Computed values

According to r2SCAN meta-GGA, CaAgAuZn2 (space group Imm2) has an EFG asymmetry (Ag) of 0.18.

According to r2SCAN meta-GGA, VNiRhIr (space group Pmmm, No. 47) has an EFG asymmetry (Ni) of 0.01.

According to r2SCAN meta-GGA, CoNi3Ir2 (space group Fddd, No. 70) has an EFG asymmetry (Co) of 0.60, a Vzz at the Ir nucleus of -2.29 ×10²¹ V/m² and an EFG asymmetry (Ir) of 0.82.

At the r2SCAN meta-GGA level, La2Ni4AuAs3 (space group P-4m2, No. 115) shows an EFG asymmetry (La) of 0.32, a Vzz at the Au nucleus of 12.6 ×10²¹ V/m² and an EFG asymmetry (Au) of 0.00.

According to r2SCAN meta-GGA, Sr2PdPtIn4 (space group Amm2) has an EFG asymmetry (Pd) of 0.16, a Vzz at the Pt nucleus of 16.2 ×10²¹ V/m² and an EFG asymmetry (Pt) of 0.54.

At the r2SCAN meta-GGA level, Ba2AgOsO6 (space group I4/m) shows an EFG asymmetry (Ag) of 0.56.

At the r2SCAN meta-GGA level, Pd3Au3Ga2 (space group P-62m, No. 189) shows an EFG asymmetry (Pd) of 0.02, a Vzz at the Au nucleus of -7.81 ×10²¹ V/m² and an EFG asymmetry (Au) of 0.30.

At the r2SCAN meta-GGA level, La2CoIr4As3 (space group P-4m2, No. 115) shows an EFG asymmetry (La) of 0.53.

At the r2SCAN meta-GGA level, Mg5AgAu2 (space group Pbam, No. 55) shows an EFG asymmetry (Ag) of 0.14, a Vzz at the Au nucleus of -4.44 ×10²¹ V/m², an EFG asymmetry (Au) of 0.69, an unsigned quadrupole coupling constant (QCC) of Au of 58.7 MHz and a highest NQR transition frequency for Au of 31.6 MHz.

According to r2SCAN meta-GGA, Fe2CoIr5 (space group I4/mmm, No. 139) has an EFG asymmetry (Fe) of 0.09.

At the r2SCAN meta-GGA level, Mg5TiAu6 (space group Immm, No. 71) shows an EFG asymmetry (Ti) of 0.06.

According to r2SCAN meta-GGA, La5ZnGa2 (space group I4/mcm, No. 140) has an EFG asymmetry (Zn) of 0.00.